First-principles data

Crystal & System & Functional & Remark & Result \\
\hline
dissociation of adsorbed TiBr4 into adsorbed TiBr3 and Br on the N/Ti-terminated TiN(100) surface & - & harmonic transition-state theory on r2SCAN+rVV10//rev-vdW-DF2 & the same calculation in rev-vdW-DF2 missed its lab check on barriers & log10 of the forward rate coefficient in s⁻¹ at 200 °C 2.0; log10 of the forward rate coefficient in s⁻¹ at 300 °C 3.9; log10 of the forward rate coefficient in s⁻¹ at 400 °C 5.3; log10 of the site-normalized backward rate constant in s⁻¹ at unit coverages, 300 °C 8.3; log10 of the reactive uptake coefficient per gas-surface collision at T = 300 °C 0.0 \\
bare Ni(111) & ordered monolayer of the thiol C2H6S (R-SH → RS* + ½ H2, R = ethyl), 3.85 molecules per nm², 1 per cell & BEEF-vdW on rev-vdW-DF2 geometries & this kind of calculation missed its lab check; such changes were mostly too negative & coating-induced work function change -1.75 eV \\